First-principles data

reaction RhCp(CO)2* → Rh(cyclo[CCHCHCHCH])(CO)2* + H* on Rh(211) precovered with 7.9 NH per nm², A = 1.78 nm² by RPBE//rev-vdW-DF2 (remark: an adsorbate's ring lies on the surface, and has nearly left its metal; the barrier may be too low, as DFT didn't follow the whole path; DFT didn't follow the whole path; the saddle is mainly another motion than the bond's breaking) -> activation energy from the adsorbed reactant 0.61 eV